DFT results

Compound, Space group, Functional, Electron effective mass [mₑ]
cubic Ba₂SbAsO₆, Fm3̄m, r2SCAN-L, 0.25
tetragonal BeZnS₂, I4̄2d, r2SCAN, 0.39